Calculated properties

1. orthorhombic Cs2PdO2 (Immm): r²SCAN ΘD (elastic) 234.3 K
2. orthorhombic Mn3Pt2PdNi6 (Pmm2): SevenNet-l3i5 (machine-learned potential) lowest optical phonon frequency at Γ (imaginary shown as negative) 65.27 1/cm
3. cubic MnTiF6 (manganese fluorotitanate) (Fm-3m): HSE06 computed Eg 3.44 eV
4. PdNi6Si4 (P3m1): r²SCAN volumetric mass density 7.193 g/cm^3, mean nearest-neighbour distance 2.307 Å, lattice parameter a 3.845 Å, c lattice constant 10.29 Å, mean first-shell distance at the Si site 2.453 Å
5. rhombohedral Al2SiSe (R-3m): MACE-MPA-0 (machine-learned potential) G_VRH 32.82 GPa, E_Hill 86.28 GPa, elastic stiffness coefficient c11 111.5 GPa, elastic stiffness coefficient c12 53.88 GPa, elastic stiffness coefficient c13 61.35 GPa, elastic stiffness coefficient c33 123.6 GPa
6. C2H9N4Te4P (Cc): rVV10 atomic volume 16.6 A^3/atom
7. triclinic LaNa2BiS4 (P-1), under uniaxial strain of -2% in the [001] direction: GGA-PBEsol atomic volume 23.8 A^3/atom
8. cubic MnCr4Al (F-43m): PET-OMat-S (machine-learned potential) longitudinal wave velocity of the polycrystalline aggregate 6.648 km/s, transverse sound velocity vt of the polycrystalline aggregate 3.473 km/s, ΘD (elastic) 499.8 K